{"compound": "wurtzite AlN", "space_group": "P63mc", "system": "Zn on Al's site next to interstitial H", "method": "HSE06 hybrid DFT", "association energy (isolated defects minus complex) for Fermi energy at the valence band edge [eV]": 0.35, "association energy (isolated defects minus complex) for Fermi energy at mid-gap [eV]": 1.29, "association energy (isolated defects minus complex) for Fermi energy at the conduction band edge [eV]": -0.40, "association energy (isolated defects minus complex) for neutral defects [eV]": 4.46}
{"compound": "orthorhombic Ag2SO4", "space_group": "Fddd", "system": "O and S on each other's sites, charge: 0", "method": "r2SCAN meta-GGA", "remark": "ends as another defect, in which an exchanged atom lies far from the site that it was given", "formation energy of a pair of neighbouring anti-site defects [eV]": 9.73}
{"compound": "GeAsSe", "space_group": "No. 52", "system": "phosphorus dopant on a selenium site (P_Se), in the growth that favours it most", "method": "r2SCAN+rVV10 with HSE06 band edges", "defect formation energy ΔHD,q (q = +1, EF = EV) [eV]": 0.48, "defect formation energy ΔHD,q (q = 0, EF = EV) [eV]": 1.06, "defect formation energy ΔHD,q (q = -1, EF = EV) [eV]": 2.12}
{"compound": "Co2ZnGa", "space_group": "No. 139", "system": "(112) slab, terminated by Co2ZnGa over Co2ZnGa", "method": "r2SCAN meta-GGA", "outward relaxation of surface Zn atoms relative to the slab center [angstrom]": 0.18, "outward relaxation of surface Ga atoms relative to the slab center [angstrom]": 0.17, "outward relaxation of surface Co atoms relative to the slab center [angstrom]": -0.07}
{"compound": "NiCoCr4S8", "space_group": "No. 216", "system": "(310) slab, terminated by half a plane of Cr2S4 over 2 S, from the bulk band edges", "method": "r2SCAN meta-GGA", "ionisation energy [eV]": 5.84}
{"compound": "alpha-quartz SiO2", "space_group": "P3221", "system": "Ga on Si's site next to interstitial Cu", "method": "HSE06 hybrid DFT", "association energy (isolated defects minus complex) for Fermi energy at the valence band edge [eV]": 1.30, "association energy (isolated defects minus complex) for Fermi energy at mid-gap [eV]": 1.48, "association energy (isolated defects minus complex) for neutral defects [eV]": 6.56}
{"compound": "C14H26Cu2N4O10", "space_group": "No. 2", "system": "(11-1) slab, terminated by H (out of HO) over O (out of HO) and H2O", "method": "r2SCAN+rVV10", "average surface stress (fxx + fyy)/2 (positive in tension) [N/m]": 0.3}
{"compound": "rhombohedral LAO", "system": "magnesium dopant on an aluminum site paired with a calcium dopant on a lanthanum site (Mg_Al–Ca_La)", "method": "HSE06 hybrid DFT", "remark": "the host may rearrange around Ca_La–Mg_Al(+1)", "defect magnetic moment μ in the q = +1 state [μ_B]": 1}